First-principles data

As1 K7 S1 Te1 (space group P6₃mc, No. 186) / r2SCAN+rVV10 / calculated density: 2.22 g/cm^3 / E_compound − E_competing phases: 25 meV atom⁻¹ / cohesion energy: 2.41 eV atom⁻¹